DFT results

[DD-PBE0 on HSE06 geometries] IGZO (P2/m), interstitial O, Ga and Zn ordered in rows, charge -1, spin 1/2, about Cs symmetry, nucleus: Ga with 5 O at 1.90 to 1.94 Å, 1.92 Å from the atom with the most spin (remark: this charge is never the stable one; the state is in doubt): e²qQ/h for ⁶⁹Ga = 15.9 MHz, Voronoi spin population of the atom = -0.003 electrons
[r²SCAN on HSE06 geometries] wurtzite GaN (P63mc), Mn on Ga's site, charge +2, spin 1, about C3v symmetry, nucleus: Ga with 4 N at 1.94 to 1.97 Å, 6.08 Å from the atom with the most spin, mean of 6 alike: e²qQ/h for ⁶⁹Ga = 6.65 MHz, Voronoi spin population of the atom = 0.000 electrons
[r²SCAN on HSE06 geometries] β-gallium oxide (C2/m), N substitutional on O, charge 0, spin 1/2, on the O site with 3 Ga at a mean 1.87 Å, about Cs symmetry, nucleus: Ga with 5 O at 1.95 to 2.11 Å and 1 N at 1.96 Å, 1.96 Å from the atom with the most spin: e²qQ/h for ⁶⁹Ga = -23.3 MHz, Voronoi spin population of the atom = -0.006 electrons